At the ωB97M-V/SMD//B3LYP-D4 level, H3PO4-assisted hydrolysis of the Si–O bond in Si(CH3)F2-OSiH3 (a low-k organosilicate cluster model) in aqueous solution (associative attack at 1 molar etchant, with 3 more water molecules included explicitly) (remark: this method missed its lab check) shows a Gibbs energy of the reactant complex relative to the separated reactants (25 °C) of 25.3 kJ/mol, a Gibbs energy of the first transition state relative to the separated reactants (Si-O forms, 25 °C) of 55.2 kJ/mol, a Gibbs energy of the first intermediate relative to the separated reactants (adduct, 25 °C) of 50.9 kJ/mol, a Gibbs energy of the second intermediate relative to the separated reactants (adduct, 25 °C) of 60.4 kJ/mol, a Gibbs energy of the third transition state relative to the separated reactants (Si-O breaks and H transfer, 25 °C) of 61.1 kJ/mol and a Gibbs energy of the product complex relative to the separated reactants (25 °C) of 37.1 kJ/mol.

At the ωB97M-V/SMD//B3LYP-D4 level, the aqueous-phase Si–O bond cleavage of Si(NH2)2(OH)–OSiH3 (silicon oxynitride cluster) by F⁻ in the presence of NH4⁺ (3 additional explicit water molecules, 1 M preassociated etchant, associative pathway) (remark: this method missed its lab check) shows a Gibbs energy of the reactant complex relative to the separated reactants (25 °C) of 18.5 kJ/mol, a Gibbs energy of the first transition state relative to the separated reactants (Si-O forms and H transfer, 25 °C) of 59.6 kJ/mol, a Gibbs energy of the first intermediate relative to the separated reactants (adduct, 25 °C) of 1.2 kJ/mol, a Gibbs energy of the second transition state relative to the separated reactants (H transfer, 25 °C) of 31.8 kJ/mol, a Gibbs energy of the second intermediate relative to the separated reactants (adduct, 25 °C) of -3.7 kJ/mol and a Gibbs energy of the third transition state relative to the separated reactants (Si-F forms, 25 °C) of 25.5 kJ/mol.

According to DLPNO-CCSD(T)/CBS//B3LYP-D4 plus ωB97M-V/SMD solvation, the aqueous oxidation of the Si-Si bond of SiF3-SiH2CH3 (a cluster model of carbon-doped silicon) by HO2⁻ (microsolvated by 3 additional H2O, c(etchant) = 1 mol/L, oxidation in multiple steps) (remark: this method missed its lab check) has a Gibbs energy of the reactant complex relative to the separated reactants (25 °C) of 19.5 kJ/mol, a Gibbs energy of the intermediate relative to the separated reactants (adduct, 25 °C) of -41.9 kJ/mol, a Gibbs energy of the second transition state relative to the separated reactants (Si-O forms, Si-Si breaks and O-O breaks, 25 °C) of -19.6 kJ/mol and a Gibbs energy of the product complex relative to the separated reactants (25 °C) of -620.4 kJ/mol.

According to ωB97M-V/C-PCM//B3LYP-D4, the aqueous cleavage of the Ti-N bond of Ti(OOH)(OH)2-NHTi(OH)3 (a cluster model of titanium nitride in peroxide) by HF (with 3 extra explicit water molecules and 1 M etchant, route where the new group first attaches to the metal) (remark: this method missed its lab check; includes the metal's uptake of water; the metal may hold too few waters; forms with a further bridge, which can be much lower, were left out) has a Gibbs energy of the reactant complex relative to the separated reactants (25 °C) of -20.7 kJ/mol, a Gibbs energy of the first transition state relative to the separated reactants (Ti-F forms, 25 °C) of -11.0 kJ/mol, a Gibbs energy of the second transition state relative to the separated reactants (Ti-N breaks, 25 °C) of -30.8 kJ/mol and a Gibbs energy of the product complex relative to the separated reactants (25 °C) of -129.4 kJ/mol.

At the ωB97M-V/C-PCM//B3LYP-D4 level, acid hydrolysis of the Ga–O bond in the Ga2O3 cluster model GaCl2(H2O)-OGa(OH)2(H2O) by aqueous H3O⁺ (1 M etchant, +3 explicit H2O, hydrolytic cleavage) (remark: this method missed its lab check; includes the metal's uptake of water; the metal may hold too few waters; forms with a further bridge, which can be much lower, were left out) shows a Gibbs energy of the reactant complex relative to the separated reactants (25 °C) of -24.5 kJ/mol, a Gibbs energy of the transition state relative to the separated reactants (Ga-O breaks, 25 °C) of -3.6 kJ/mol and a Gibbs energy of the product complex relative to the separated reactants (25 °C) of -4.8 kJ/mol.

According to r2SCAN-D4/SMD//B3LYP-D4, the aqueous cleavage of the Si-N bond of Si(OH)3-NHSiH3 (a cluster model of silicon nitride) by water (6 further explicit waters, in pure water, associative path) (remark: this method missed its lab check) has a Gibbs energy of the reactant complex relative to the separated reactants (25 °C) of 2.2 kJ/mol, a Gibbs energy of the first transition state relative to the separated reactants (Si-O forms, 25 °C) of 59.8 kJ/mol, a Gibbs energy of the intermediate relative to the separated reactants (adduct, 25 °C) of 56.1 kJ/mol, a Gibbs energy of the second transition state relative to the separated reactants (Si-N breaks, 25 °C) of 57.4 kJ/mol and a Gibbs energy of the product complex relative to the separated reactants (25 °C) of -30.2 kJ/mol.

At the ωB97M-V/C-PCM//B3LYP-D4 level, Si-Si bond cleavage in SiF3-Si(OH)3 (a cluster model of silicon) by HF in aqueous solution (associative attack at 1 molar etchant, with 3 more water molecules included explicitly) (remark: this method missed its lab check) shows a Gibbs energy of the reactant complex relative to the separated reactants (25 °C) of 22.3 kJ/mol, a Gibbs energy of the first transition state relative to the separated reactants (Si-F forms, Si-O forms and H transfer, 25 °C) of 53.8 kJ/mol, a Gibbs energy of the first intermediate relative to the separated reactants (adduct, 25 °C) of 32.7 kJ/mol, a Gibbs energy of the second transition state relative to the separated reactants (Si-Si breaks and H transfer, 25 °C) of 85.8 kJ/mol, a Gibbs energy of the second intermediate relative to the separated reactants (with the bond broken and a new group on the center, 25 °C) of 69.4 kJ/mol and a Gibbs energy of the product complex relative to the separated reactants (25 °C) of -111.7 kJ/mol.

According to LC-ωPBE-D3(BJ)/SMD//B3LYP-D4, the oxidation of SiH3-H at the Si-H bond by aqueous H2O2 in the presence of NH3 (extra explicit H2O: 3, etchant: 1 M and preassociated, oxidation: multistep) (remark: this method missed its lab check) has a Gibbs energy of the reactant complex relative to the separated reactants (25 °C) of 24.7 kJ/mol, a Gibbs energy of the first transition state relative to the separated reactants (Si-O forms, 25 °C) of 61.1 kJ/mol, a Gibbs energy of the intermediate relative to the separated reactants (adduct, 25 °C) of 57.4 kJ/mol, a Gibbs energy of the second transition state relative to the separated reactants (H-O forms, Si-H breaks, O-O breaks and H transfer, 25 °C) of 130.5 kJ/mol and a Gibbs energy of the product complex relative to the separated reactants (25 °C) of -395.1 kJ/mol.